Calculated properties

We ran r2SCAN+rVV10 on SrTiO3 in the perovskite structure with 3 Nd and 3 Al substituting for Sr and Ti, respectively, per 8 f.u. (SG P1, 1 SQS cell, unstressed) (remark: not checked against measurements) and found that its CN_eff(Nd) is 10.2, its maximum atomic displacement of Nd relative to its ideal position is 0.19 angstrom, its average bond length dav of Ti is 1.945 angstrom, its shortest bond distance involving titanium is 1.912 angstrom, its CN_eff(Ti) is 6 and its maximum atomic displacement of Ti relative to its ideal position is 0.03 angstrom.